Calculated properties

non-crystalline HfO₂ layer over a non-crystalline Al₂O₃ underlayer, Al atom (bonded to 5 O at 1.84 to 1.93 Å; 4.0 Å from the defect's centre; 5.0 Å into the amorphous Al2O3 from the other interface) at interstitial H (charge +1; 4.9 Å into the amorphous Al2O3 from the interface) in a stack by r²SCAN ΔSCF on HSE06 geometries (remark: atoms' shifts narrowly missed their lab check; one small model of the interface; the frozen core made Al's shifts 12% off in test molecules) → Al 2p core-level shift with respect to the mean binding energy in the interior of a-Al₂O₃ without the defect 0.56 eV
C-type Y₂O₃, fluorine–aluminum defect pair (F_{O}–Al_{Y}), charge -1, on the Y site with 6 O at 2.25 to 2.33 Å, atom: Al with 3 O at 1.82 to 1.86 Å and 3 Y at 2.96 to 3.02 Å, part of the defect by r²SCAN ΔSCF (remark: such values missed their lab check, which had only other elements) → ΔE_B(Al 2p) relative to Al_Y (q = 0) -1.74 eV, Al 2p BE shift due to initial-state effects, relative to the Al-on-Y defect at q = 0 -1.22 eV, final-state contribution to the Al 2p core-level shift relative to Al on the Y site in charge state 0 -0.52 eV
AlAs, hydrogen–vacancy defect pair (Hᵢ–V_{Al}), charge -2, atom: Al with 4 As at 2.41 to 2.49 Å, 3.9 Å from the defect by PBEsol ΔSCF on r²SCAN geometries (remark: such values missed their lab check, which had only other elements; one k-point can split like atoms by about 0.3 eV) → Al 2p core-level binding energy shift from the defect-free crystal -0.73 eV
ZnSe, vacancy–aluminum defect pair (V_{Zn}–Al_{Zn}), charge -1, atom: Al with 4 Se at 2.35 to 2.43 Å, part of the defect by PBEsol ΔSCF on r²SCAN geometries (remark: such values missed their lab check, which had only other elements) → ΔE_B(Al 2p) relative to Al_Zn (q = +1) -0.75 eV